Calculated properties

compound & space group & system & method & remark & result \\
\hline
amorphous In-Ga oxide (In:Ga = 1:1) & - & In atom (bonded to 5 O at 2.01 to 2.51 Å), defect-free, quenched sample 6 & DFT (r2SCAN) & such values missed their lab check, which had only other elements; a learned potential made the glass & indium-115 quadrupolar coupling C_Q -251 MHz; electric field gradient asymmetry parameter 0.70 \\
elementary step CH2CHCH* + * → CHCHCH* + H* on Ni2Al3(10-11) with Al termination & - & - & rev-vdW-DF2 & this method missed its lab check & activation barrier relative to the adsorbed reactant 1.10 eV \\
monoclinic HfO2 & P21/c & Ca on Hf's site next to S on O's site, charge +1, spin 1/2, on the O site with 3 Hf at a mean 2.08 Å, about C1 symmetry, nucleus: O with 1 S at 2.09 Å and 3 Hf at 2.15 to 2.20 Å, 2.09 Å from the atom with the most spin & r2SCAN on HSE06 geometries & this charge is never the stable one & e²qQ/h for ¹⁷O -4.50 MHz; spin density integrated over the atom's Voronoi cell 0.230 electrons \\
polar orthorhombic (Pca21) Hf0.75Zr0.25O2 with Ca on 3.12% of the cation sites and compensating vacancies on 1.56% of the O sites & - & fully relaxed Hf23Zr8CaO63 supercell, one special quasi-random structure & r2SCAN+rVV10 & - & Ca effective coordination number 5.9; mean interatomic distance from Ca to its bonded neighbors 2.295 Å; Hf effective coordination number 6.7; mean interatomic distance from Hf to its bonded neighbors 2.131 Å; Zr effective coordination number 6.6; mean interatomic distance from Zr to its bonded neighbors 2.135 Å \\
a Si vacancy near the interface of SiO2 on 4H-SiC(11-20) & - & 0.7 Å into the 4H-SiC from interface 2, at a site bonded to 3 C + 1 O & HISS & one site in one model; the defect moves or rebonds away from this site; includes a wider rearrangement of the stack; its rebonding leaves an atom further out short of a bond; a broken-symmetry spin state; the same calculation in HSE06 missed its lab check & effective Hubbard correlation energy U of the defect at charge 0 -1.02 eV; effective Hubbard correlation energy U of the defect at charge -1 0.99 eV \\
4H-silicon carbide & #186 & Mo_Si defect, 4H polytype, charge -1, spin 3/2, on the quasi-cubic site of Si, about Cs symmetry, nucleus: Si with 4 C at 1.85 to 1.92 Å, 3.12 Å from the atom with the most spin & hybrid DFT (HSE06) & - & spin density integrated over the atom's Voronoi cell 0.055 electrons; l = 0 projected spin population in the atom's PAW sphere 0.005 electrons; p-projected spin magnetization within the atom's PAW sphere 0.009 electrons; atomic d spin population ρ_d (PAW sphere) 0.008 electrons \\
A-lanthanum oxide & - & V_La–Al_La center, charge -3, atom: O with 1 Al at 1.79 Å and 2 La at 2.30 Å, 1.8 Å from the defect & PBEsol ΔSCF on r2SCAN geometries & such values missed their lab check & O 1s BE shift referenced to the same crystallographic site in the pristine host -0.30 eV; O 1s core-level binding energy shift relative to the average over O sites in the perfect crystal -0.17 eV \\
amorphous In-Ga oxide (In:Ga = 3:1) & - & In atom (neighbours O at 2.08, 2.09, 2.13, 2.21, 2.21 and 2.64 Å; nearest metal Ga at 3.25 Å; 2.59 Å from the defect) at interstitial H (charge +1; as a hydroxyl; nearest metals Ga at 2.2 Å, In at 2.6 Å, In at 2.6 Å, In at 2.7 Å and In at 2.7 Å) & r2SCAN ΔSCF & not checked against measurements; a learned potential made the glass; without the cell's charged background, about 0.2 eV higher per unit of positive charge & E_B(In 3d) − ⟨E_B(In 3d, defect-free film)⟩ 0.34 eV \\
monoclinic zirconia & #14 & Ta_Zr–La_Zr center, charge +1, spin 1/2, about C1 symmetry, nucleus: O with 1 O at 2.09 Å, 1 Ta at 2.12 Å and 3 Zr at 2.22 to 2.71 Å, with the most spin & DD-PBE0 on HSE06 geometries & a lower, rearranged state exists & ¹⁷O Fermi contact term -62.7 MHz; anisotropic part b of the ¹⁷O hyperfine interaction (A∥ = a_iso + 2b) -89.6 MHz; e²qQ/h for ¹⁷O -8.20 MHz; spin density integrated over the atom's Voronoi cell 0.552 electrons \\
GaN & P63mc & ordered alloy with Sc on 1 of 6 Ga sites, wurtzite structure, neutral Ga5ScN6 cell of symmetry P31m, in shear on (10-10) along [-12-10], other stresses relaxed & DFT (r2SCAN) & - & volume strain ε_V under 1.4% applied shear strain 0.0 %; volume strain ε_V under 3.5% applied shear strain 0.0 %; volume strain ε_V under 7% applied shear strain -0.2 %; volume strain ε_V under 10.5% applied shear strain -0.3 %; volume strain ε_V under 14% applied shear strain -0.7 %; volume strain ε_V under 17.5% applied shear strain -1.2 % \\
α-quartz SiO2(10-10) with 7.6 vicinal silanols per nm² & - & ordered monolayer of the aminosilane C16H37NSi (O-H* + R-SiMe2(NMe2) → O-SiMe2R* + HNMe2, R = dodecyl), Γ = 2.55 molecules nm⁻², 2/cell & r2SCAN+rVV10 on rev-vdW-DF2 geometries & not checked against measurements & energy of reaction per attached molecule starting from the unfunctionalised substrate and the gas (negative if downhill) -1.48 eV \\
fragmentation of an isolated Y(NCO)3 molecule into Y(NCO)2⁻ and NCO upon electron attachment & - & - & CCSD(T)//ωB97X-D3(BJ) & not checked against measurements & 0 K thermochemical limit for the reaction 3.55 eV \\
corundum (alumina) & - & Mg_Al–C_Al center, charge +2, spin 1, about C1 symmetry, nucleus: C with 3 O at 1.29 to 1.30 Å, part of the defect, 2.83 Å from the atom with the most spin & DD-PBE0 on HSE06 geometries & - & ¹³C Fermi contact term a -0.06 MHz; anisotropic ¹³C HFC A_aniso (A∥ = A_iso + 2A_aniso) 0.58 MHz; spin density integrated over the atom's Voronoi cell 0.001 electrons \\
amorphous InGaZnO4 (cooled at 270 K/ps) & - & Ga atom (bonded to 5 O; 3.39 Å from the defect) at two interstitial H from a split H2 (charge 0; as one H on metal and a hydroxyl; the metals nearest to either H are Zn at 1.7 Å, In at 2.1 Å, Zn at 2.5 Å, Zn at 2.5 Å and In at 2.7 Å) & LAK on r2SCAN geometries & such values missed their lab check; a learned potential made the glass & ⁷¹Ga quadrupole coupling C_Q (eQV_zz/h) -25.1 MHz \\
Hf0.5Zr0.5O2:Sn (6.25 cat%) in the monoclinic P21/c phase & - & ε_xx = ε_yy = +2% referred to the polar phase's (111) plane, this phase's own lowest-energy orientation, one SQS realization, Hf15Zr15Sn2O64 & r2SCAN+rVV10 & - & ρ 8.208 g/cm³; ω_eff of the polar phonons 340 cm⁻¹ \\
WN & Pm-3m & interstitial Ar, most stable site, Ar takes a site of N and pushes that atom out, Ar next to 4 W and 9 N, host N displaced off the lattice sites & DFT (r2SCAN) & rough, from a coarse k-mesh & defect relaxation volume 16.8 Å^3 \\
gas-phase dissociation NiCl2(tmeda) → NiCl2 + tmeda & - & tmeda: tetramethylethylenediamine & ωB97M-V//ωB97X-D3(BJ) & not checked against measurements & bond dissociation energy at 0 K 2.39 eV \\
beta-gallium oxide & - & Zn_Ga–Li_Ga center, charge 0, spin 1/2, on the Ga site with 4 O at a mean 1.84 Å and the Ga site with 4 O at a mean 1.84 Å, about C1 symmetry, nucleus: Zn with 4 O at 1.87 to 2.13 Å, part of the defect, 3.2 Å from the atom with the most spin & DD-PBE0 on HSE06 geometries & - & ⁶⁷Zn quadrupolar coupling constant C_Q 36.2 MHz; spin density integrated over the atom's Voronoi cell 0.000 electrons \\
otherwise H-passivated Si(001)-(2×1) surface & - & band of the antisymmetric C-H stretch of CH3 bonded to Si (2 modes per cell) at the reacting site after the step SiH3CH3(g) → SiH3* + CH3* (at the two atoms of one dimer (bare Si and bare Si)), in-plane cell area of 2.4 nm² & DFT (PBEsol) & the product may have lower forms & intensity-weighted mean harmonic frequency 3045 cm⁻¹ \\
amorphous In-Zn-O with In:Zn = 2:1 & - & O atom (bonded to 4 In; 3.72 Å from the defect) at an O vacancy (charge +2; the missing O was bonded to 3 In; nearest metals In at 2.3 Å, In at 2.7 Å, In at 2.8 Å, Zn at 2.9 Å and Zn at 3.0 Å) & DFT (r2SCAN) & such values missed their lab check; a learned potential made the glass; includes a lasting rearrangement of the glass & C_Q(¹⁷O) 2.37 MHz; electric field gradient asymmetry parameter 0.73 \\
amorphous Ga-Zn-O with Ga:Zn = 1:1 & - & Ga atom (bonded to 4 O; 2.77 Å from the defect) at interstitial H (charge -1; as a hydroxyl; nearest metals Ga at 2.4 Å, Ga at 2.6 Å, Zn at 2.7 Å, Ga at 2.8 Å and Ga at 2.8 Å) & HSE06 on r2SCAN geometries & such values missed their lab check; a learned potential made the glass; metals trap two of the electrons & ⁷¹Ga quadrupole coupling C_Q (eQV_zz/h) -17.6 MHz \\
bulk solid phase of CrF3 & R-3c & etch reaction CrF3(s) + Hacac(g) → CrF2(acac)(g) + HF(g) & ωB97M-V//r2SCAN+rVV10 & only r2SCAN+rVV10 has a lab check's verdict & overall ΔE per removed atom 2.93 eV \\
zinc oxide (ZnO) & - & Cu_Zn–Al_Zn center, charge +1, spin 1/2, about Cs symmetry, nucleus: Cu with 4 O at 1.92 to 2.18 Å, part of the defect and with the most spin & PBEsol on HSE06 geometries & - & spin density integrated over the atom's Voronoi cell 0.580 electrons \\
wurtzite AlN & P63mc & Ga on Al's site next to Ti on Al's site, charge +1, atom: Ti with 4 N at 1.92 Å, part of the defect & DFT (r2SCAN) & - & ground-state q_Bader(Ti) 2.02 e \\
amorphous In-Ga oxide (In:Ga = 1:2) & - & In atom (bonded to 4 O and 1 H; to 5 O without the defect; 1.95 Å from the defect) at an O vacancy holding one H (charge +1; as H on metal; the missing O was bonded to 1 In and 2 Ga; nearest metals Ga at 1.7 Å, In at 2.2 Å, Ga at 2.4 Å, In at 3.2 Å and Ga at 3.6 Å) & HSE06 on r2SCAN geometries & such values missed their lab check, which had only other elements; a learned potential made the glass & indium-115 quadrupolar coupling C_Q -100 MHz \\
VN & P-6m2 & dissolved Pt, rich limits set by the pure elements or spontaneous vacancies, ignoring other compounds & DFT (r2SCAN) & not checked against measurements & equilibrium activation energy for diffusion by the interstitial mechanism, relative to its most stable site (V-rich limit) 8.78 eV; equilibrium activation energy for diffusion by the interstitial mechanism, relative to its most stable site (N-rich limit) 11.49 eV \\
hexagonal tantalum nitride (Ta5N6) & #193 & H at a vacancy trap on the Ta sublattice, symmetry-distinct Ta site of lowest energy, H–N coordination number 1, vacancy creation included, H2 gas and elemental Ta as reservoirs & DFT (r2SCAN) & not checked against measurements; the real crystal is probably full of vacancies, unlike this ideal one; a site further from the vacancy may bind it more & solution energy without ZPE correction 0.32 eV; solution energy E_sol including zero-point energy 0.48 eV \\
a-HfO2 on monolayer WS2 & - & O atom (bonded to 3 Hf at 1.98 to 2.20 Å; 2.4 Å from the defect's centre; 2.6 Å into the amorphous HfO2 from the interface) at an O dangling bond (backed by three Hf) (charge -1; 1.6 Å into the amorphous HfO2 from the interface) in a stack & HSE06 on HSE06+D3(BJ) geometries & one small model of the interface & oxygen partial atomic charge (IAO scheme, ground state) -0.76 e \\
reaction Hf(N(CH3)2)Cp(NH)* + H* → HfCp(NH)* + HN(CH3)2* on Hf/N-terminated HfN(100) & - & - & r2SCAN+rVV10//rev-vdW-DF2 & this method puts whole depositions too far uphill & ΔE of reaction with adsorbates at infinite separation 1.43 eV \\
a-C:H with a hydrogen content of 36 at.% (simulation cell C96H54) & - & reaction C=C + HBr → C(Br)-CH of one molecule with one C=C bond, at one 1.34 Å bond picked as typical, with the attacked C bonded to 1 H and 2 C, and the double bond's other C to 3 C at angles of 114° and 123° to the bond, in the product & r2SCAN+rVV10 & the glass is a bond-switching model & Bader charge on the attacked C atom -0.03 e; Bader charge on the other C of the double bond 0.08 e; Bader charge on the Br atom of the molecule -0.15 e; transferred-H Bader charge 0.00 e \\
cubic gallium arsenide (GaAs) & #216 & oxygen on the arsenic sublattice at the As core of an undissociated 60° perfect dislocation, Burgers vector 1/2⟨110⟩, line along ⟨110⟩, glide plane (111), core structure: glide set, with a 5/7 ring and a single period, one defect per 16.0 Å of line & DFT (r2SCAN) & - & shortest interatomic distance from O in the bulk crystal (charge state +1) 2.01 Å; Löwdin partial charge of O in the bulk for the +1 charge state -0.67 e \\
[Cu(C10H12N2O8)(OH)]3- (solvent: water) & - & distorted octahedral, doublet, ligand bound by 2 amine N and 3 carboxyl O; ligand, in any protonation state: ethylenediaminetetraacetate & ωB97M-V/SMD//B3LYP-D4 with no outer waters & - & lowest Cu–O(carboxyl) Wiberg bond index 0.07; highest Wiberg bond index for coordination of the ligand's carboxyl oxygen to copper 0.17; lowest Wiberg bond order from Cu to the ligand's amine N 0.04; highest Cu–amine N Wiberg bond index to the ligand 0.18; WBI of the Cu–O(hydroxide) bond 0.29 \\